Relaxed structures from a DFT study of an adatom of H on free-standing monolayer ZrNCl (β)

They can include metastable forms and reference structures, such as a clean host or a free molecule. Learned potentials proposed many of the starting structures, and made any amorphous part.

A slab (Cl54HN54Zr54, net moment 1 μB), relaxed in HSE06:
163
Lattice="16.2183 9.3637 0 -16.2183 9.3637 0 0 0 22" pbc="T T F"
Cl -3.604 2.081 6.151
Cl 0 2.081 6.151
Cl 3.604 2.081 6.151
Cl -9.01 5.202 6.151
Cl -5.406 5.202 6.151
Cl -1.802 5.202 6.151
Cl 1.802 5.202 6.151
Cl 5.406 5.202 6.151
Cl 9.01 5.202 6.151
Cl -14.416 8.323 6.151
Cl -10.812 8.323 6.151
Cl -7.208 8.323 6.151
Cl -3.604 8.323 6.151
Cl 0 8.323 6.151
Cl 3.604 8.323 6.151
Cl 7.208 8.323 6.151
Cl 10.812 8.323 6.151
Cl 14.416 8.323 6.151
Cl -9.01 11.444 6.151
Cl -5.406 11.444 6.151
Cl -1.802 11.444 6.151
Cl 1.802 11.444 6.151
Cl 5.406 11.444 6.151
Cl 9.01 11.444 6.151
Cl -3.604 14.565 6.151
Cl 0 14.566 6.151
Cl 3.604 14.566 6.151
Zr -1.802 1.04 7.951
Zr 1.802 1.04 7.951
Zr -7.208 4.162 7.951
Zr -3.604 4.162 7.951
Zr 0 4.162 7.951
Zr 3.604 4.161 7.951
Zr 7.208 4.161 7.951
Zr -12.614 7.283 7.951
Zr -9.01 7.283 7.951
Zr -5.406 7.283 7.951
Zr -1.802 7.283 7.951
Zr 1.802 7.283 7.951
Zr 5.406 7.283 7.951
Zr 9.01 7.283 7.951
Zr 12.614 7.283 7.951
Zr -10.812 10.404 7.951
Zr -7.208 10.404 7.951
Zr -3.604 10.404 7.951
Zr 0 10.404 7.951
Zr 3.604 10.404 7.951
Zr 7.208 10.404 7.951
Zr 10.812 10.404 7.951
Zr -5.406 13.525 7.951
Zr -1.802 13.525 7.951
Zr 1.802 13.525 7.951
Zr 5.406 13.525 7.951
Zr 0 16.646 7.951
N 0 0 8.398
N -5.406 3.121 8.398
N -1.802 3.121 8.398
N 1.802 3.121 8.398
N 5.406 3.121 8.398
N -10.812 6.242 8.398
N -7.208 6.242 8.398
N -3.604 6.242 8.398
N 0 6.242 8.398
N 3.604 6.242 8.398
N 7.208 6.242 8.398
N 10.812 6.242 8.398
N -12.614 9.364 8.398
N -9.01 9.364 8.398
N -5.406 9.363 8.398
N -1.802 9.363 8.398
N 1.802 9.363 8.398
N 5.406 9.363 8.398
N 9.01 9.363 8.398
N 12.614 9.363 8.398
N -7.208 12.485 8.398
N -3.604 12.485 8.398
N 0 12.485 8.397
N 3.604 12.485 8.397
N 7.208 12.485 8.398
N -1.802 15.606 8.398
N 1.802 15.606 8.397
N -1.802 1.04 10.102
N 1.802 1.04 10.102
N -7.208 4.161 10.102
N -3.604 4.161 10.102
N 0 4.161 10.102
N 3.604 4.161 10.102
N 7.208 4.161 10.102
N -12.614 7.283 10.102
N -9.01 7.283 10.102
N -5.406 7.283 10.102
N -1.802 7.283 10.102
N 1.802 7.283 10.102
N 5.406 7.283 10.102
N 9.01 7.283 10.102
N 12.614 7.283 10.102
N -10.812 10.404 10.102
N -7.208 10.404 10.102
N -3.604 10.404 10.102
N 0 10.404 10.102
N 3.604 10.404 10.102
N 7.208 10.404 10.102
N 10.812 10.404 10.102
N -5.406 13.525 10.102
N -1.802 13.525 10.102
N 1.802 13.525 10.102
N 5.406 13.525 10.102
N 0 16.646 10.102
Zr 0 0 10.548
Zr -5.406 3.121 10.549
Zr -1.802 3.121 10.549
Zr 1.802 3.121 10.549
Zr 5.406 3.121 10.549
Zr -10.812 6.242 10.548
Zr -7.208 6.242 10.549
Zr -3.604 6.242 10.549
Zr 0 6.242 10.549
Zr 3.604 6.242 10.549
Zr 7.208 6.242 10.549
Zr 10.812 6.242 10.549
Zr -12.614 9.364 10.549
Zr -9.01 9.363 10.549
Zr -5.406 9.363 10.549
Zr -1.802 9.364 10.549
Zr 1.802 9.364 10.548
Zr 5.406 9.364 10.549
Zr 9.01 9.363 10.549
Zr 12.614 9.364 10.549
Zr -7.208 12.485 10.549
Zr -3.604 12.485 10.549
Zr 0 12.485 10.548
Zr 3.604 12.485 10.548
Zr 7.208 12.485 10.549
Zr -1.802 15.606 10.548
Zr 1.802 15.606 10.548
Cl -3.604 2.081 12.349
Cl 0 2.081 12.349
Cl 3.604 2.081 12.349
Cl -9.01 5.202 12.349
Cl -5.406 5.202 12.349
Cl -1.802 5.202 12.349
Cl 1.802 5.202 12.349
Cl 5.406 5.202 12.349
Cl 9.01 5.202 12.349
Cl -14.416 8.323 12.349
Cl -10.812 8.323 12.349
Cl -7.208 8.323 12.349
Cl -3.604 8.323 12.349
Cl 0 8.323 12.349
Cl 3.604 8.323 12.349
Cl 7.208 8.323 12.349
Cl 10.812 8.323 12.349
Cl 14.416 8.323 12.349
Cl -9.01 11.444 12.349
Cl -5.406 11.444 12.349
Cl -1.802 11.444 12.349
Cl 1.802 11.444 12.348
Cl 5.406 11.444 12.349
Cl 9.01 11.444 12.349
Cl -3.604 14.566 12.349
Cl 0 14.566 12.348
Cl 3.604 14.566 12.348
H 1.83 13.519 15.849

A slab (Cl54HN54Zr54, charge -1), relaxed in r2SCAN+rVV10:
163
Lattice="16.2167 9.3627 0 -16.2167 9.3627 0 0 0 22" pbc="T T F"
Cl -9.001 5.197 7.634
Cl -5.394 5.191 7.645
Cl 5.395 5.191 7.644
Cl 9.002 5.197 7.634
Cl -7.208 8.321 7.637
Cl -3.601 8.321 7.637
Cl 0 8.331 7.634
Cl 3.602 8.322 7.637
Cl 7.21 8.321 7.637
Cl -9.023 11.439 7.644
Cl -5.405 11.445 7.637
Cl 5.407 11.445 7.637
Cl 9.024 11.438 7.644
Cl -1.798 11.457 7.644
Cl 1.799 11.457 7.644
Cl -3.589 2.072 7.67
Cl 0 2.11 7.657
Cl 3.59 2.072 7.67
Cl -1.801 5.189 7.656
Cl 1.801 5.189 7.655
Cl -14.389 8.307 7.656
Cl -10.822 8.327 7.655
Cl 10.823 8.328 7.655
Cl 14.39 8.308 7.656
Cl -3.593 14.571 7.655
Cl 0 14.58 7.67
Cl 3.594 14.57 7.655
Zr -9.006 7.279 9.448
Zr -5.398 7.277 9.449
Zr -1.8 7.285 9.449
Zr 1.801 7.285 9.448
Zr 5.4 7.277 9.448
Zr 9.007 7.279 9.448
Zr -7.214 10.4 9.448
Zr -3.602 10.411 9.449
Zr 3.603 10.411 9.448
Zr 7.216 10.4 9.448
Zr -5.409 13.523 9.448
Zr 5.41 13.523 9.448
Zr -1.755 1.013 9.509
Zr 1.756 1.013 9.508
Zr -3.587 4.143 9.471
Zr 3.588 4.143 9.471
Zr -7.196 4.155 9.451
Zr 0 4.154 9.471
Zr 7.197 4.155 9.451
Zr -12.618 7.285 9.47
Zr 12.619 7.285 9.47
Zr -10.834 10.398 9.47
Zr 0.001 10.415 9.451
Zr 10.835 10.398 9.471
Zr -1.794 13.546 9.47
Zr 1.795 13.546 9.47
Zr 0.001 16.698 9.508
N 0.001 -0.001 9.833
N -5.397 3.116 9.914
N -1.79 3.103 9.944
N 1.791 3.103 9.943
N 5.398 3.116 9.913
N -10.796 6.233 9.896
N -7.199 6.236 9.897
N -3.599 6.235 9.904
N 3.6 6.235 9.903
N 7.2 6.236 9.896
N 10.797 6.233 9.896
N 0 6.258 9.897
N -12.633 9.361 9.943
N -9.017 9.362 9.903
N -5.405 9.362 9.896
N -1.801 9.372 9.897
N 1.802 9.372 9.897
N 5.406 9.362 9.895
N 9.018 9.362 9.903
N 12.634 9.361 9.943
N -7.216 12.479 9.896
N -3.6 12.491 9.903
N 0.001 12.493 9.913
N 3.601 12.491 9.903
N 7.217 12.479 9.897
N -1.792 15.623 9.943
N 1.793 15.623 9.943
N -7.202 4.158 11.618
N -3.602 4.16 11.634
N 0 4.199 11.616
N 3.603 4.16 11.634
N 7.203 4.159 11.617
N -12.579 7.262 11.616
N -8.995 7.279 11.611
N -5.402 7.283 11.614
N -1.806 7.295 11.612
N 1.807 7.295 11.612
N 5.403 7.283 11.613
N 8.996 7.279 11.611
N 12.58 7.263 11.616
N -10.812 10.402 11.634
N -7.207 10.4 11.613
N -3.606 10.405 11.613
N 0.001 10.408 11.617
N 3.607 10.405 11.613
N 7.209 10.4 11.613
N 10.813 10.402 11.634
N -5.414 13.513 11.611
N -1.801 13.525 11.634
N 1.802 13.525 11.634
N 5.415 13.513 11.612
N -1.761 1.016 11.738
N 1.763 1.017 11.738
N 0 16.69 11.738
Zr -5.4 3.118 12.083
Zr -1.789 3.117 12.105
Zr 1.79 3.117 12.105
Zr 5.401 3.118 12.083
Zr -10.799 6.235 12.067
Zr -7.201 6.239 12.066
Zr -3.6 6.242 12.071
Zr 3.601 6.242 12.07
Zr 7.202 6.239 12.066
Zr 10.8 6.235 12.067
Zr 0.001 6.255 12.067
Zr -12.622 9.353 12.104
Zr -9.01 9.359 12.07
Zr -5.405 9.363 12.064
Zr -1.802 9.369 12.066
Zr 1.803 9.369 12.066
Zr 5.406 9.362 12.064
Zr 9.011 9.359 12.07
Zr 12.623 9.353 12.105
Zr -7.212 12.48 12.066
Zr -3.606 12.486 12.07
Zr 0 12.489 12.083
Zr 3.607 12.486 12.07
Zr 7.213 12.479 12.066
Zr -1.805 15.617 12.105
Zr 1.806 15.617 12.104
Zr 0 -0.001 12.558
Cl -3.632 2.096 13.915
Cl 3.633 2.096 13.914
Cl -8.998 5.195 13.878
Cl -5.412 5.211 13.884
Cl 5.413 5.211 13.884
Cl 8.999 5.195 13.878
Cl -1.823 5.257 13.883
Cl 1.824 5.258 13.882
Cl -10.751 8.313 13.882
Cl -7.197 8.321 13.877
Cl -3.607 8.331 13.877
Cl 0.001 8.335 13.878
Cl 3.608 8.331 13.877
Cl 7.198 8.321 13.876
Cl 10.751 8.313 13.882
Cl -8.997 11.444 13.884
Cl -5.411 11.435 13.876
Cl -1.807 11.433 13.884
Cl 1.808 11.433 13.884
Cl 5.412 11.435 13.877
Cl 8.998 11.444 13.884
Cl -3.642 14.517 13.882
Cl 0 14.531 13.914
Cl 3.643 14.517 13.882
Cl 0 2.427 13.963
Cl -14.113 8.149 13.962
Cl 14.113 8.148 13.963
H 16.215 9.361 14.366

A slab (Cl54HN54Zr54, charge -1), relaxed in HSE06:
163
Lattice="16.2183 9.3637 0 -16.2183 9.3637 0 0 0 22" pbc="T T F"
Cl -3.591 2.073 7.699
Cl 0 2.113 7.687
Cl 3.591 2.073 7.699
Cl -9.001 5.197 7.662
Cl -5.396 5.193 7.672
Cl -1.802 5.19 7.684
Cl 1.802 5.19 7.684
Cl 5.395 5.192 7.672
Cl 9.001 5.197 7.662
Cl -14.388 8.307 7.687
Cl -10.822 8.329 7.684
Cl -7.21 8.322 7.665
Cl -3.602 8.322 7.665
Cl 0 8.333 7.662
Cl 3.602 8.322 7.665
Cl 7.209 8.322 7.664
Cl 10.822 8.329 7.684
Cl 14.388 8.307 7.687
Cl -9.024 11.44 7.672
Cl -5.406 11.446 7.665
Cl 5.406 11.446 7.665
Cl 9.024 11.441 7.672
Cl -1.799 11.458 7.673
Cl 1.799 11.458 7.673
Cl -3.594 14.572 7.684
Cl 0 14.581 7.7
Cl 3.594 14.572 7.684
Zr -1.756 1.014 9.538
Zr 1.756 1.014 9.538
Zr -3.588 4.144 9.497
Zr 3.588 4.144 9.497
Zr -7.197 4.155 9.476
Zr 0 4.156 9.497
Zr 7.197 4.155 9.476
Zr -12.619 7.286 9.497
Zr -9.007 7.28 9.474
Zr -5.399 7.278 9.474
Zr -1.801 7.287 9.474
Zr 1.801 7.287 9.474
Zr 5.399 7.278 9.474
Zr 9.007 7.28 9.474
Zr 12.619 7.286 9.497
Zr -10.835 10.399 9.497
Zr -7.216 10.401 9.474
Zr -3.603 10.412 9.474
Zr 0 10.417 9.477
Zr 3.603 10.412 9.474
Zr 7.216 10.401 9.474
Zr 10.835 10.399 9.497
Zr -5.41 13.524 9.474
Zr -1.795 13.548 9.497
Zr 1.795 13.548 9.497
Zr 5.41 13.524 9.474
Zr 0 16.7 9.538
N 0 0 9.855
N -5.398 3.117 9.932
N 5.398 3.116 9.932
N -10.796 6.233 9.914
N -7.2 6.237 9.914
N -3.599 6.236 9.921
N 3.599 6.236 9.921
N 7.199 6.237 9.914
N 10.796 6.233 9.914
N 0 6.26 9.914
N -9.018 9.363 9.921
N -5.406 9.364 9.913
N -1.802 9.374 9.914
N 1.802 9.374 9.914
N 5.406 9.364 9.913
N 9.018 9.363 9.921
N -7.217 12.48 9.914
N -3.601 12.492 9.921
N 0 12.494 9.932
N 3.601 12.492 9.921
N 7.217 12.48 9.914
N -1.791 3.104 9.963
N 1.791 3.105 9.962
N -12.634 9.362 9.962
N 12.634 9.362 9.963
N -1.794 15.624 9.963
N 1.794 15.624 9.963
N -7.204 4.159 11.627
N -3.603 4.162 11.644
N 0 4.201 11.626
N 3.604 4.162 11.643
N 7.204 4.159 11.626
N -12.58 7.263 11.626
N -8.996 7.28 11.62
N -5.403 7.284 11.622
N -1.806 7.297 11.621
N 1.806 7.297 11.621
N 5.403 7.284 11.622
N 8.996 7.28 11.62
N 12.579 7.263 11.626
N -10.812 10.403 11.644
N -7.209 10.401 11.622
N -3.607 10.406 11.622
N 0 10.409 11.627
N 3.607 10.406 11.622
N 7.209 10.401 11.622
N 10.812 10.403 11.644
N -5.416 13.514 11.62
N -1.803 13.525 11.644
N 1.803 13.525 11.644
N 5.416 13.515 11.621
N -1.769 1.021 11.746
N 1.769 1.021 11.745
N 0 16.685 11.746
Zr -5.402 3.119 12.085
Zr -1.79 3.12 12.108
Zr 1.79 3.12 12.108
Zr 5.401 3.119 12.085
Zr -10.8 6.235 12.068
Zr -7.202 6.24 12.067
Zr -3.601 6.244 12.072
Zr 3.601 6.244 12.072
Zr 7.202 6.24 12.067
Zr 10.8 6.235 12.068
Zr 0 6.257 12.068
Zr -12.621 9.354 12.108
Zr -9.01 9.36 12.072
Zr -5.406 9.364 12.065
Zr -1.803 9.37 12.067
Zr 1.803 9.37 12.067
Zr 5.406 9.364 12.065
Zr 9.01 9.36 12.072
Zr 12.621 9.354 12.108
Zr -7.213 12.481 12.067
Zr -3.607 12.487 12.072
Zr 0 12.49 12.086
Zr 3.607 12.487 12.072
Zr 7.213 12.481 12.067
Zr -1.807 15.617 12.109
Zr 1.807 15.617 12.108
Zr 0.001 0.001 12.535
Cl -3.637 2.1 13.915
Cl 3.637 2.1 13.914
Cl -8.999 5.196 13.876
Cl -5.414 5.213 13.883
Cl 5.414 5.213 13.882
Cl 8.999 5.195 13.876
Cl -1.824 5.26 13.882
Cl 1.825 5.26 13.882
Cl -10.75 8.314 13.882
Cl -7.197 8.322 13.875
Cl -3.609 8.333 13.875
Cl 0 8.336 13.877
Cl 3.608 8.333 13.875
Cl 7.197 8.322 13.875
Cl 10.749 8.313 13.882
Cl -8.997 11.446 13.882
Cl -5.413 11.435 13.875
Cl -1.808 11.432 13.883
Cl 1.808 11.432 13.883
Cl 5.412 11.436 13.875
Cl 8.997 11.446 13.883
Cl -3.644 14.516 13.882
Cl 0 14.527 13.915
Cl 3.644 14.517 13.882
Cl 0.002 2.427 13.958
Cl 14.113 8.148 13.959
Cl -14.115 8.15 13.959
H 16.215 9.361 14.338

A slab (Cl54HN54Zr54, charge -2, net moment 1 μB), relaxed in r2SCAN+rVV10:
163
Lattice="16.2167 9.3627 0 -16.2167 9.3627 0 0 0 22" pbc="T T F"
H -0.018 0.026 6.134
Cl -3.605 2.08 9.618
Cl -0.001 2.08 9.612
Cl 3.603 2.08 9.618
Cl -9.01 5.201 9.618
Cl -5.407 5.201 9.613
Cl -1.803 5.201 9.618
Cl 1.801 5.202 9.618
Cl 5.405 5.201 9.613
Cl 9.009 5.201 9.618
Cl -14.416 8.322 9.617
Cl -10.812 8.322 9.613
Cl -7.208 8.322 9.618
Cl -3.605 8.322 9.618
Cl -0.001 8.322 9.613
Cl 3.603 8.322 9.618
Cl 7.207 8.322 9.618
Cl 10.81 8.322 9.613
Cl 14.414 8.322 9.617
Cl -9.01 11.443 9.618
Cl -5.406 11.443 9.613
Cl -1.803 11.443 9.618
Cl 1.801 11.443 9.618
Cl 5.405 11.443 9.613
Cl 9.008 11.443 9.618
Cl -3.605 14.563 9.618
Cl -0.001 14.563 9.613
Cl 3.603 14.563 9.618
Zr -1.797 1.043 11.455
Zr 1.796 1.043 11.455
Zr -7.203 4.164 11.456
Zr -3.61 4.164 11.456
Zr -0.001 4.154 11.456
Zr 3.609 4.164 11.456
Zr 7.201 4.164 11.456
Zr -12.608 7.285 11.456
Zr -9.016 7.285 11.456
Zr -5.406 7.275 11.456
Zr -1.797 7.285 11.456
Zr 1.796 7.285 11.456
Zr 5.405 7.275 11.456
Zr 9.014 7.285 11.456
Zr 12.607 7.285 11.456
Zr -10.812 10.396 11.456
Zr -7.203 10.406 11.456
Zr -3.61 10.406 11.456
Zr -0.001 10.396 11.456
Zr 3.609 10.406 11.456
Zr 7.201 10.406 11.456
Zr 10.81 10.396 11.456
Zr -5.406 13.517 11.456
Zr -1.797 13.527 11.456
Zr 1.795 13.526 11.456
Zr 5.405 13.517 11.456
Zr -0.001 16.638 11.455
N -1.813 3.127 11.882
N 1.812 3.126 11.882
N -7.219 6.248 11.882
N -3.594 6.247 11.882
N -0.001 6.229 11.882
N 3.593 6.248 11.882
N 7.218 6.247 11.882
N -5.407 9.35 11.882
N -12.624 9.369 11.882
N -8.999 9.368 11.882
N -1.813 9.368 11.882
N 1.812 9.368 11.882
N 5.405 9.35 11.882
N 8.998 9.369 11.882
N 12.623 9.368 11.882
N -10.812 12.471 11.882
N -7.218 12.49 11.882
N -3.594 12.489 11.882
N -0.001 12.471 11.882
N 3.593 12.489 11.882
N 7.217 12.489 11.882
N 10.81 12.471 11.882
N -5.406 15.592 11.882
N -1.813 15.61 11.882
N 1.812 15.61 11.882
N 5.404 15.592 11.882
N -0.001 18.713 11.881
N -3.595 4.156 13.608
N -0.001 4.171 13.607
N 3.594 4.155 13.608
N -9.001 7.277 13.608
N -5.407 7.292 13.608
N -1.811 7.276 13.608
N 1.81 7.277 13.608
N 5.405 7.292 13.608
N 9 7.276 13.608
N -14.407 10.398 13.607
N -10.812 10.413 13.608
N -7.217 10.397 13.608
N -3.595 10.398 13.608
N -0.001 10.413 13.608
N 3.594 10.397 13.608
N 7.216 10.398 13.608
N 10.81 10.413 13.608
N 14.406 10.397 13.607
N -9.001 13.519 13.608
N -5.406 13.534 13.608
N -1.811 13.518 13.608
N 1.81 13.519 13.608
N 5.405 13.534 13.608
N 9 13.518 13.608
N -3.595 16.64 13.608
N 3.594 16.639 13.607
N -0.001 16.655 13.607
Zr -0.001 0.005 14.056
Zr -5.406 3.126 14.057
Zr -1.798 3.118 14.056
Zr 1.797 3.118 14.056
Zr 5.405 3.126 14.057
Zr -10.812 6.247 14.057
Zr -7.204 6.239 14.057
Zr -3.609 6.239 14.057
Zr -0.001 6.246 14.057
Zr 3.608 6.239 14.057
Zr 7.202 6.239 14.057
Zr 10.811 6.247 14.057
Zr -12.609 9.36 14.056
Zr -9.015 9.36 14.057
Zr -5.406 9.368 14.057
Zr -1.798 9.359 14.057
Zr 1.797 9.36 14.057
Zr 5.405 9.368 14.057
Zr 9.013 9.36 14.057
Zr 12.608 9.36 14.056
Zr -7.204 12.48 14.057
Zr -3.609 12.481 14.057
Zr -0.001 12.489 14.057
Zr 3.607 12.481 14.057
Zr 7.202 12.481 14.057
Zr -1.798 15.601 14.056
Zr 1.796 15.602 14.056
Cl -3.604 2.08 15.861
Cl -0.001 2.08 15.866
Cl 3.603 2.08 15.861
Cl -9.01 5.201 15.862
Cl -5.406 5.201 15.866
Cl -1.802 5.201 15.861
Cl 1.801 5.201 15.861
Cl 5.405 5.201 15.866
Cl 9.009 5.201 15.861
Cl -14.416 8.322 15.861
Cl -10.812 8.322 15.866
Cl -7.208 8.322 15.861
Cl -3.604 8.322 15.862
Cl -0.001 8.322 15.866
Cl 3.603 8.322 15.862
Cl 7.207 8.322 15.862
Cl 10.811 8.322 15.866
Cl 14.414 8.322 15.861
Cl -9.01 11.443 15.862
Cl -5.406 11.443 15.866
Cl -1.802 11.443 15.861
Cl 1.801 11.443 15.861
Cl 5.405 11.443 15.866
Cl 9.009 11.443 15.861
Cl -3.604 14.564 15.861
Cl -0.001 14.564 15.866
Cl 3.603 14.564 15.861

A slab (Cl54HN54Zr54, charge -2, net moment 1 μB), relaxed in r2SCAN+rVV10:
163
Lattice="16.2167 9.3627 0 -16.2167 9.3627 0 0 0 22" pbc="T T F"
Cl -9.003 5.196 7.631
Cl -5.395 5.19 7.642
Cl 5.395 5.191 7.641
Cl 9.002 5.196 7.628
Cl -7.209 8.32 7.631
Cl -3.602 8.32 7.634
Cl 0 8.329 7.631
Cl 3.602 8.32 7.631
Cl 7.209 8.321 7.633
Cl -9.023 11.438 7.641
Cl -5.405 11.444 7.633
Cl 5.405 11.445 7.634
Cl 9.024 11.438 7.639
Cl -1.798 11.457 7.639
Cl 1.798 11.457 7.642
Cl -3.59 2.071 7.668
Cl -0.001 2.109 7.655
Cl 3.589 2.071 7.665
Cl -1.802 5.187 7.65
Cl 1.801 5.188 7.653
Cl -14.389 8.306 7.655
Cl -10.823 8.327 7.653
Cl 10.823 8.327 7.653
Cl 14.39 8.307 7.654
Cl -3.593 14.57 7.653
Cl 0 14.58 7.669
Cl 3.592 14.57 7.651
Zr 1.759 1.014 9.518
Zr -3.585 4.143 9.481
Zr 3.588 4.14 9.48
Zr -0.002 4.155 9.48
Zr 7.199 4.155 9.459
Zr -9.004 7.28 9.457
Zr -5.402 7.277 9.458
Zr -1.801 7.281 9.457
Zr 1.803 7.286 9.457
Zr 5.396 7.278 9.457
Zr 9.006 7.276 9.457
Zr 12.62 7.285 9.48
Zr -10.837 10.398 9.48
Zr -7.215 10.395 9.457
Zr -3.6 10.412 9.458
Zr -0.003 10.416 9.46
Zr 3.602 10.407 9.458
Zr 7.218 10.4 9.457
Zr 10.832 10.398 9.481
Zr 14.461 10.373 9.52
Zr -5.412 13.523 9.457
Zr -1.795 13.543 9.481
Zr 1.797 13.547 9.481
Zr 5.406 13.523 9.458
Zr 9.02 13.514 9.46
Zr 3.598 16.644 9.48
Zr -0.002 16.698 9.52
N 0.005 0.002 9.84
N -5.392 3.118 9.916
N -1.79 3.096 9.948
N 1.786 3.105 9.946
N 5.402 3.118 9.915
N -10.793 6.236 9.898
N -7.2 6.229 9.897
N -3.604 6.236 9.904
N 3.599 6.228 9.904
N 7.194 6.238 9.897
N 10.802 6.236 9.897
N 0.005 6.259 9.898
N -12.634 9.356 9.946
N -9.023 9.364 9.904
N -5.4 9.365 9.896
N -1.801 9.365 9.897
N 1.796 9.374 9.897
N 5.411 9.365 9.896
N 9.018 9.355 9.904
N 12.63 9.363 9.947
N -7.216 12.472 9.897
N -3.605 12.494 9.905
N 0.005 12.496 9.916
N 3.6 12.484 9.905
N 7.21 12.481 9.897
N -1.792 15.617 9.947
N 1.787 15.626 9.948
N -7.203 4.163 11.626
N -3.606 4.156 11.644
N 0.004 4.195 11.626
N 3.602 4.165 11.643
N 7.198 4.155 11.626
N -12.581 7.267 11.626
N -9.001 7.275 11.62
N -5.397 7.279 11.622
N -1.806 7.3 11.62
N 1.8 7.291 11.62
N 5.407 7.279 11.622
N 8.996 7.283 11.62
N 12.576 7.26 11.626
N -10.808 10.398 11.643
N -7.209 10.405 11.622
N -3.611 10.401 11.622
N 0.005 10.404 11.626
N 3.606 10.411 11.622
N 7.203 10.396 11.622
N 10.817 10.398 11.644
N -5.41 13.51 11.62
N -1.802 13.53 11.644
N 1.797 13.523 11.644
N 5.42 13.51 11.62
N -1.761 1.018 11.748
N 1.758 1.014 11.747
N 0.002 16.69 11.748
Zr -1.789 3.119 12.108
Zr 1.792 3.116 12.107
Zr 5.399 3.116 12.084
Zr -7.201 6.241 12.066
Zr -3.598 6.24 12.071
Zr 3.6 6.245 12.071
Zr 7.204 6.237 12.066
Zr 10.796 6.232 12.068
Zr -0.002 6.254 12.068
Zr -12.621 9.355 12.107
Zr -9.008 9.357 12.071
Zr -5.408 9.36 12.064
Zr -1.803 9.371 12.066
Zr 1.805 9.367 12.066
Zr 5.403 9.36 12.064
Zr 9.009 9.361 12.071
Zr 12.623 9.351 12.109
Zr -7.213 12.481 12.066
Zr -3.604 12.483 12.071
Zr -0.002 12.487 12.085
Zr 3.606 12.488 12.072
Zr 7.215 12.477 12.066
Zr 10.813 12.478 12.085
Zr -1.807 15.618 12.109
Zr 1.807 15.615 12.108
Zr 5.416 15.595 12.068
Zr 16.216 9.361 12.556
Cl 3.632 2.096 13.931
Cl -8.998 5.194 13.89
Cl -5.412 5.21 13.897
Cl 5.412 5.21 13.896
Cl 8.998 5.194 13.892
Cl -1.825 5.259 13.898
Cl 1.825 5.26 13.896
Cl -10.748 8.311 13.895
Cl -7.197 8.32 13.891
Cl -3.608 8.331 13.889
Cl 0 8.335 13.89
Cl 3.608 8.331 13.891
Cl 7.196 8.32 13.889
Cl 10.747 8.311 13.895
Cl -8.997 11.443 13.896
Cl -5.412 11.433 13.889
Cl -1.807 11.431 13.899
Cl 1.807 11.432 13.897
Cl 5.412 11.433 13.889
Cl 8.997 11.443 13.899
Cl 12.584 11.458 13.929
Cl -3.645 14.513 13.895
Cl 0 14.53 13.929
Cl 3.643 14.514 13.898
Cl 0.002 2.432 13.975
Cl -14.109 8.147 13.975
Cl 14.105 8.143 13.978
H 16.212 9.359 14.372
